Simulation summary

Calculations on monoclinic BCu2NO6 (space group #5) with r²SCAN+U yield a density of 4.04 g/cm³ and an energy above competing phases of 69 meV/atom.